Computed values

crystal  system  theory  remark  theoretical mean energy of the majority-spin N p level in the gap (above the valence band edge) [eV]  theoretical bottom of the majority-spin N p level in the gap (above the valence band edge) [eV]  theoretical top of the majority-spin N p level in the gap (above the valence band edge) [eV]  electron occupancy of the spin-up (majority) N p level in the gap [%]  share on N of the majority-spin N p level in the gap [%]
3C-SiC:N (F-43m, [N] = 1.8×10²¹ cm⁻³, 3.7% of Si sites)  periodically repeated neutral impurity with 3m point symmetry, at the pure host's r2SCAN lattice constants, SOC not included  HSE06 on r2SCAN geometries  not checked against measurements; the valence band edge is ill-defined  1.02  0.86  1.30  100  35
heavily N-doped diamond (Fd-3m, doping concentration 2.8 × 10²¹ cm⁻³, 1.56% of C lattice sites)  periodically repeated neutral impurity with 3m point symmetry, at the pure host's r2SCAN lattice constants, SOC not included  HSE06 on r2SCAN geometries  not checked against measurements  2.41  2.31  2.54  100  27